r²SCAN run on BeH2S2 (space group No. 43) finished: theoretical E_g^dir = 4.07 eV